First-principles data

Calculations on the reaction Ru(CH2CHCHCH2)(PhEt)* → Ru(CH2CHCHCH2)* + PhEt* on Ru(0001) precovered with 0.6 PhEt per nm² (1.59 nm² cell, PhEt: ethylbenzene) with optB88-vdW//rev-vdW-DF2 (remark: the same calculation in rev-vdW-DF2 missed its lab check on clean surfaces' barriers; the clean surface was searched harder than the layer; the top lies below the separated reactants or products) yield a transition-state destabilisation relative to the clean surface, both energies referenced to the gas (positive = less stable) of -0.06 eV.

Calculations on the elementary step H$_{2}$* → 2H* on Mo(321) with an O precoverage of 10.8 × 10¹⁴ atoms/cm² (in-plane cell area 1.11 nm²) with RPBE//rev-vdW-DF2 (remark: the clean surface's value is doubtful) yield a transition-state destabilisation relative to the clean surface, both energies referenced to the gas (positive = less stable) of 0.31 eV.

Calculations on the step BH$_{3}$* + F* → BH$_{2}$* + HF* on Ir(211) with a preadsorbed F coverage of 12.8 nm⁻² (in-plane cell area 1.09 nm²) with optB88-vdW//rev-vdW-DF2 (remark: the same calculation in rev-vdW-DF2 missed its lab check on clean surfaces' barriers; the layer rearranges into a higher form than its reference, and a lower one may exist; it binds differently on the clean surface; the clean surface's value is doubtful) yield a transition-state destabilisation relative to the clean surface, both energies referenced to the gas (positive = less stable) of 1.86 eV.

Calculations on the reaction Rh(C2H4)2(acac)* → Rh(C2H4)(acac)* + C2H4* on Rh(111) precovered with 1.3 acac per nm² (1.57 nm² cell, acac: acetylacetonate) with rev-vdW-DF2 (remark: this method missed its lab check on clean surfaces' barriers; DFT didn't follow the whole path; the clean surface's value is doubtful; it binds differently on the clean surface) yield a transition-state destabilisation relative to the clean surface, both energies referenced to the gas (positive = less stable) of 0.35 eV.